DFT results

| Formula | Space group | Case | Theory | Remark | Result | measured |
|---|---|---|---|---|---|---|
| tetragonal PdAsO4 | I41md | - | DFT (LDA) | - | average DOS within approximately ±0.4 eV of the Fermi level 0.329 states/eV per atom | - |
| tetragonal Ba4SbBiO | I4mm | - | DFT-r2SCAN | - | hole conductivity effective mass (directional harmonic mean) 0.280 m_e | - |
| rhombohedral InYSe3 | R3c | neutral missing Y atom (v(Y)), 30-atom supercell | SCAN | - | total magnetization of the cell 1 μ_B; max. atomic spin moment ms 0.217 μ_B | - |
| tetragonal AuRu2Y3 | P4/mmm | Li substituting for Au (Li(Au)), site fraction 1/4 | PET-OMAD-S (machine-learned potential) | - | substitution energy 1.35 eV | - |
| Zr2Co3Si4 | P21/c | Ta substituting for Zr, 1 in 8 | DFT-PBEsol | - | average DOS within approximately ±0.4 eV of the Fermi level 0.539 states/eV per atom | - |
| rhombohedral NbZr3S8 | R-3m | - | DFT-HSE06 | doubtful: it includes the strain energy of another functional's geometry | enthalpy of formation -1.54 eV atom⁻¹ | - |
| La3Cu | Pnma | Sr substituting for La (15-fold site), 1 in 24 | DFT-r2SCAN | - | substitution energy 0.37 eV | - |
| cubic CrMg6S8 | Fm-3m | - | HISS | - | max. atomic spin moment ms 3.064 μ_B | - |
| hexagonal TiZr2N | P63/mmc | - | DFT-HSE06 | - | calculated energy gap 0.00 eV | - |
| rhombohedral CuCs5Sb2 (10-10) surface | R-3m | slab thickness = 9.2 Å | r²SCAN+rVV10 | doubtful: the gap is so narrow that the bands may be crossed or inverted | calculated lowest direct bandgap 0.133 eV | - |
| tetragonal Ga2Ru2Sc (100) surface | P4/mbm | slab thickness = 7.0 Å | r²SCAN+SOC | doubtful: it includes the strain energy of another functional's geometry | surface energy 2.12 J m-2 | - |
| orthorhombic WSi2 | Cmcm | - | RPA@r²SCAN | - | enthalpy of formation 0.02 eV atom⁻¹ | WSi2 (I4/mmm): formation enthalpy = -22.2 kcal/mol (298 K) |
| monoclinic ZrPbO3 (100) surface | P21/c | slab thickness = 13.9 Å | DFT-PBEsol | - | calculated lowest direct bandgap 2.976 eV | - |
| 4H-Ag | P63/mmc | W substitutional (W(Ag)) (site 1 of 2), site fraction 1/36 | TASK | doubtful | average DOS within approximately ±0.4 eV of the Fermi level 0.310 states/eV per atom | - |
| Nb6AlGa | Pm-3 | neutral Al vacancy, 32-atom cell, from the pure elements | DFT-PBEsol | - | defect formation enthalpy ΔHf 4.03 eV | - |
| MoO2 | - | film, in (111) orientation,, thickness of about 8 Å, with substitution of the outermost O by Se | WC | - | total magnetic moment per atom 0.20 μB per atom | - |
| triclinic TlSbS2 (100) surface | - | slab thickness = 8.6 Å | DFT-HSE06 | - | calculated lowest direct bandgap 1.973 eV | bulk TlSbS2 (P-1): smallest direct gap = 1.69 eV (300 K, reflectivity) |
| Zr12InAl3 | P4/mmm | - | DFT-r2SCAN | - | lattice parameter a 4.398 angstrom; c 17.59 angstrom | - |
| chalcopyrite AgInS2 | I-42d | Ga substituting for Ag, 1 in 8 | r²SCANh | doubtful | calculated largest energy gap near the Fermi level 0.509 eV | undoped AgInS2 (chalcopyrite, I-42d): band gap = 1.9 eV (298 K, low-temperature form) |
| orthorhombic In2Ni (010) surface | Fddd | slab thickness = 4.7 Å | DFT (LDA) | - | average DOS within approximately ±0.2 eV of the Fermi level 0.730 states/eV per atom | - |
| Cd2HgZnTe4 | Amm2 | V substituting for Zn, 1 in 4 | DFT-PBEsol | doubtful: the moment doesn't fit the electron count, so bands are partly filled on this k-mesh | total magnetization of the cell 2.75 μ_B; max. atomic spin moment ms 2.392 μ_B | - |
| triclinic WCuO4 | - | Cr substituting for W (Cr(W)), site fraction 1/4 | HSEsol | not the ground state | calculated largest energy gap near the Fermi level 2.232 eV; calculated occupied-unoccupied gap 2.232 eV; total magnetization of the cell 4 μ_B; max. atomic spin moment ms 0.770 μ_B | undoped WCuO4 (P-1): band gap = 2.25 eV |
| rhombohedral CrLa2CaO6 | R-3 | F substituting for O (F(O)), site fraction 1/18 | DFT-r2SCAN | - | lattice parameter a 5.737 angstrom; c 13.88 angstrom; average distance from the dopant site to its nearest neighbor 2.279 angstrom; per-atom volume change ΔV/V0 1.899 % | - |
| epsilon-InSe | - | - | vdW-DF3-opt1 | - | calculated occupied-unoccupied gap 0.180 eV | - |
| monoclinic CdPbI4 | C2/m | Bi substituting for Cd (Bi(Cd)), site fraction 1/6 | HSE06+D3(BJ) | doubtful: a missing or small moment may come from starting with too little spin, or none | calculated largest energy gap near the Fermi level 2.369 eV; calculated occupied-unoccupied gap 0.000 eV | - |
| orthorhombic RuW5Ta6 | Immm | neutral missing W atom (v(W)) (site 1 of 3), 24 atoms per supercell, pure elements as reference | DFT-PBEsol | doubtful: it relaxed to a cell whose proportions differ from the given one's by over 8% | defect formation enthalpy ΔHf 2.99 eV | - |
| rhombohedral Co3RuGe3Si | R3 | neutral antisite Ru on the Ge sublattice (Ru(Ge)), 32 atoms per supercell, pure elements as reference | DFT-r2SCAN | doubtful: it includes the strain energy of another functional's geometry | defect formation enthalpy ΔHf 1.47 eV | - |
| rhombohedral Ca2SrBa4 | R-3m | - | DFT (LDA) | - | average DOS within approximately ±0.4 eV of the Fermi level 1.464 states/eV per atom | - |
| rhombohedral Ag4LaMg2Ca | R-3m | neutral missing La atom (v(La)), 32 atoms per supercell, pure elements as reference | DFT (LDA) | doubtful: it includes the strain energy of another functional's geometry | defect formation enthalpy ΔHf 2.15 eV | - |
| orthorhombic Al2Cu5ZnCa4 | Amm2 | - | DFT-r2SCAN | - | average bond length from Cu to its 12 closest atoms 2.919 angstrom | - |
| monoclinic AlZnMg3 | C2/m | - | PET-OMat-S (machine-learned potential) | - | atomic volume 20.3 Å3/atom | - |
| AlY | - | film, in (001) orientation,, thickness of about 11 Å, with substitution of the outermost Al by In | MGGAC | - | average DOS within approximately ±0.2 eV of the Fermi level 0.692 states/eV per atom | - |